r2SCAN meta-GGA gives Pt₂Al₃ (P3̄m1) (remark: not checked against measurements) a ballistic conductance per cross-sectional area of the bulk crystal for [0001] transport at 300 K of 0.320 ×10¹⁵ S/m².
RPBE on rescaled PBEsol geometries gives Ni (nickel) (Fm3̄m) (remark: not checked against measurements) a ballistic conductance per cross-sectional area of the bulk crystal for [111] transport at 300 K of 1.66 ×10¹⁵ S/m².
RPBE on rescaled r²SCAN geometries predicts that TaC (Fm-3m) (remark: not checked against measurements) has a ballistic conductance per cross-sectional area of the bulk crystal for [100] transport at 300 K of 0.929 ×10¹⁵ S/m².